Calculated properties

Formula & System & Theory & Remark & pre-reactive complex energy relative to the separated reactants (free molecule and empty glass) [eV] \\
\hline
amorphous carbon-doped silicon oxide (SiCOH) with a methyl/Si molar ratio of two thirds (represented by Si$_{27}$C$_{18}$O$_{45}$H$_{54}$) & reaction Si-CH3 + HCl → Si-Cl + CH4 of one molecule with one Si-CH3 bond, single typical site: bond length 1.85 Å, Si under attack with 3 O and 1 C neighbors, departing C with 3 H and 1 Si neighbors and angles to the bond of 108°, 112° and 113° & rev-vdW-DF2 on r2SCAN+rVV10 geometries & not checked against measurements; the glass is a bond-switching model & -0.36 \\